Calculated properties

We ran hybrid DFT (HSE06) on a neutral Sn vacancy (site 4 of 6) in Sn3Ge3Si (Cm) (42-atom cell, from the pure elements) (remark: doubtful: it includes the strain energy of another functional's geometry) and found that its ΔE<sub>f</sub> is 1.87 eV.

When tetragonal scheelite bismuth orthovanadate(101) (14.0 Å thick) is calculated with PBEsol+U (remark: doubtful: it includes the strain energy of another functional's geometry), the surface formation energy is 0.68 J m⁻².

When the (010) surface of LiTlZnSe2 (C2/m) (8.3 Å film) is calculated with hybrid DFT (HSE06), the average distance from each atom to its closest neighbor is 2.538 Å, the z<sub>max</sub> − z<sub>min</sub> of the slab's atomic positions is 6.782 Å and the shortest interatomic contact is 2.359 Å.

We ran DFT (PBEsol) on Na<sub>2</sub>O (disodium oxide) (P4<sub>2</sub>/mnm) and found that its calculated bandgap energy is 1.02 eV.

We ran hybrid DFT (HSE06) on the (010) surface of Ta3Nb2VC6 (C2/m) (4.7 Å film) (remark: doubtful: it includes the strain energy of another functional's geometry) and found that its surface formation energy is 3.67 J m⁻².

When Sr<sub>2</sub>YSbO<sub>6</sub> (R-3) is calculated with r2SCAN+D3(BJ)-ATM, the mean atomic volume is 14.0 Å³/atom.

We ran DFT (PBEsol) on Ag<sub>2</sub>HgSiS<sub>3</sub>Se (Cm) and found that its ΔE<sub>f</sub> is -0.32 eV/atom.

We ran MACE-MPA-0 (machine-learned potential) on the Ni-Al compound Ni<sub>4</sub>Al (Imma) and found that its ΔE<sub>f</sub> is -0.27 eV/atom.

We ran r2SCAN+rVV10 on francium rubidium manganese fluoride (FrRbMnF<sub>5</sub>) (Pmmm) and found that its maximum spin magnetic moment on a single atom is 3.407 μB.

When Ti substituting for Lu in LuCuO2 (P63/mmc) (1 in 8) is calculated with r2SCAN+D3(BJ)-ATM, the total spin moment per cell is 1 μB.

We ran DFT (r2SCAN) on a Ga-on-Pt substitution in β-platinum(IV) oxide (1 out of 8) and found that its length of lattice vector a is 4.564 Å, its b lattice parameter is 4.468 Å, its length of lattice vector c is 3.132 Å, its average distance from the dopant site to its 6 nearest neighbors is 1.963 Å and its change in average atomic volume is -0.647 %.

We ran hybrid DFT (HSE06) on a neutral Pd-on-Hf antisite in Hf2VPd9 (P4/mmm) (24-atom cell) and found that its near-Fermi-level density of states (DOS, window half-width ≈ 0.4 eV) is 0.333 states/eV per atom, its spin polarisation in the vicinity of the Fermi level is 10.46 %, its total spin moment per cell is 3.027 μB and its maximum spin magnetic moment on a single atom is 1.863 μB.